LaY3Te4F4 in P2/m, monoclinic
functional: PET-MAD-S 1.6 (machine-learned potential)
remark: doubtful: the cell and its end members may not have kept one structure
LaTeF–YTeF mixing energy (R-3m endmembers as reference): 47.80 meV/atom

LaYTe2F2 in P2/m, monoclinic
functional: HSE06 hybrid DFT
remark: doubtful: the cell and its end members may not have kept one structure
LaTeF–YTeF mixing energy (R-3m endmembers as reference): 13.13 meV/atom